formula  symmetry  system  theory  result
Cd4SeTe3  R3m, #160  -  DFT-LDA  theoretical energy gap 0.25 eV
YLuSi2O7  C2, #5  -  DFT (PBEsol)  V/N 12.8 Å^3/atom
MnFeNi  P3m1, #156  -  SevenNet-0 (machine-learned potential)  bulk elastic modulus 292 GPa
Ge2P2Te  -  sheet, -2.4% biaxial strain in its plane  PW91  electronic density of states near the Fermi level (within about 0.2 eV) 0.365 states/eV per atom; E(ε) − E(0) 13.89 meV/atom; average in-plane stress (tensile positive) -4.279 N/m